Computed values

formula  space group  theory  remark  net moment [μB per atom]
La5AuTe4  C2/m, #12  r2SCAN+rVV10  -  0.0
Ti10ON10  P4/mmm, #123  r2SCAN  -  0.0
ordered CuGa0.5Al0.5SeS  C2, #5  r2SCAN+rVV10  -  0.0
PdCu3Sb2  P-4m2, #115  r2SCAN  -  0.0
NiPd4Pt8Al  P4/mbm, #127  r2SCAN  the magnetic order is undecided  0.3
Ca8Ta16O31  Pm, #6  r2SCAN  -  0.0
ZnSc3Ga3O10  P2/m, #10  r2SCAN  -  0.0
Al2Si34C35O  Pm, #6  r2SCAN  -  0.0